Task: estimate the r2SCAN result for a Nb-for-Al substitution (Nb$_{Al}$) in scandium trialuminide in Pm-3m.
Answer: net Bader charge of niobium -0.41 e, magnetic moment on the Nb atom 0.0 μ_B, Ω$_{rel}$ 7.6 Å³, closest Nb-Al contact 2.82 Å and closest Nb-Sc contact 2.95 Å

Task: estimate the r2SCAN result for niobium trialuminide in I4/mmm (D022 structure).
Answer: Bader charge of Nb (on the site beside 12 Al) -0.63 e and Bader charge of Al (on the site beside 4 Nb and 8 Al) 0.35 e

Task: estimate the r2SCAN+rVV10 result for single Nb atom on S-deficient freestanding monolayer 1H-WS$_{2}$, one S atom removed from the top surface (where it lands from below).
Answer: Q$_{B}$(Nb) 1.14 e, atomic moment of niobium by Hirshfeld analysis 2.49 μ_B, total magnetization 3 μ_B, shortest Nb–S distance d$_{min}$ 2.38 Å and shortest Nb–W distance d$_{min}$ 3.02 Å

Task: estimate the r2SCAN on r2SCAN+rVV10 geometries result for a Nb atom (bonded to 5 F, and to O of the surface) of intact adsorbed NbF5 on α-cristobalite SiO$_{2}$(101) surface with 4.9 single silanol groups per nm² (coverage 0.61 per nm²).
Answer: ground-state Bader charge of Nb 3.07 e

Q: What does r2SCAN give for (111) cleavage with Nb replacing Cu atoms at the fracture plane in copper in Fm-3m (4.52 Nb per nm² or 1 per 4 primitive cells of the plane, neutral cell, cut between atomic planes 2.06 Å apart, with Nb on the relaxed surface after cleaving)?
A: The net Bader charge of niobium is 0.91 e, the closest Nb-Cu contact is 2.556 Å, the signed perpendicular distance Δz of Nb above the outermost atom of the host is 0.38 Å and the magnetic moment on the Nb atom is 0.79 μ_B.

Q: What does rev-vdW-DF2 give for one Nb atom on free-standing pristine monolayer 1H-TaS2 (where it lands)?
A: The Q$_{B}$(Nb) is 1.17 e, the atomic moment of niobium by Hirshfeld analysis is 0.00 μ_B, the total magnetization is 0 μ_B, the shortest Nb–S distance d$_{min}$ is 2.28 Å and the shortest Nb–Ta distance d$_{min}$ is 2.95 Å.

Task: estimate the r2SCAN on r2SCAN+rVV10 geometries result for a surface Nb atom (bonded to 14 Nb; 2.2 Å below the surface's top heavy atom; one of 16 alike) of clean Nb(110).
Answer: ground-state Bader charge of Nb 0.10 e and QTAIM charge of Nb in the presence of the core hole, including the hole's charge -0.59 e

Task: estimate the r2SCAN result for substitutional Nb on the Ir sublattice at an anti-phase boundary on (110) in AlIr in Pm-3m (with a shift of 1/2[1-11], after sliding sideways from the ideal structure).
Answer: niobium Bader net charge at the nearest site to the fault plane 0.40 e, nearest-neighbor distance of Nb on the site nearest the fault plane 2.655 Å, Bader charge of Nb far from the fault -0.04 e, d$_{NN}$(Nb) far from the fault 2.651 Å and relaxation volume Ω$_{rel}$ in the bulk-like region distant from the fault 6.2 Å³